[PBEsol] Sn3GeTe3Se [#160], -3% biaxial strain in the (0001) plane, other dimensions held: E_strained − E_unstrained = 16.92 meV/atom, average of the two in-plane principal stresses (tension taken as positive) = -3.182 GPa
[CHGNet 0.3.0 (machine-learned potential)] NbTa2Si6 [#21], -0.5% biaxial strain in the (001) plane: E_strained − E_unstrained = 0.548 meV/atom, average of the two in-plane principal stresses (tension taken as positive) = -0.909 GPa
[SevenNet-l3i5+D3(BJ) (machine-learned potential)] GeSi5N8 [I-4], +2% biaxial strain in the (110) plane: E_strained − E_unstrained = 12.43 meV/atom, average of the two in-plane principal stresses (tension taken as positive) = 9.811 GPa
[Tersoff (force field)] ordered Ge0.625Si0.375 [#156], +1% uniaxial strain along [11-20], other dimensions held: E_strained − E_unstrained = 1.099 meV/atom, stress along the uniaxial loading direction (positive for tension) = 1.614 GPa
[PBEsol] Cu2LiNaSe2 [#71], -1% biaxial strain in the (001) plane: E_strained − E_unstrained = 0.498 meV/atom, average of the two in-plane principal stresses (tension taken as positive) = -0.322 GPa
[SevenNet-0 (machine-learned potential)] CuAgCo2 [#160], +2% biaxial strain in the (0001) plane, other dimensions held: E_strained − E_unstrained = 10.73 meV/atom, average of the two in-plane principal stresses (tension taken as positive) = 6.165 GPa
[PBEsol] InZr2C MAX phase [#194], +2% biaxial strain in the (0001) plane: E_strained − E_unstrained = 12.64 meV/atom, average of the two in-plane principal stresses (tension taken as positive) = 5.575 GPa
[rigid-ion Morse (force field)] SnZrSrBaO6 [#216], +2% biaxial strain in the (001) plane: E_strained − E_unstrained = 11.70 meV/atom, average of the two in-plane principal stresses (tension taken as positive) = 6.310 GPa
[EAM (force field)] CuAg2Co9 [#6], +3% shear strain between [100] and [010]: E_strained − E_unstrained = 1.992 meV/atom, shear component of the stress tensor = 1.720 GPa
[PBE] Al2LuLaO6 [#155], +3% biaxial strain in the (0001) plane, other dimensions held (remark: doubtful): E_strained − E_unstrained = 26.89 meV/atom
[PET-OMat-S (machine-learned potential)] Ni3MgO4 [#166], +2.4% biaxial strain in the (11-20) plane, other dimensions held: E_strained − E_unstrained = 14.02 meV/atom, average of the two in-plane principal stresses (tension taken as positive) = 9.515 GPa
[CHGNet 0.3.0 (machine-learned potential)] Co2RuV3Si3 [#44], +2.4% biaxial strain in the (001) plane, other dimensions held: E_strained − E_unstrained = 17.63 meV/atom, average of the two in-plane principal stresses (tension taken as positive) = 7.923 GPa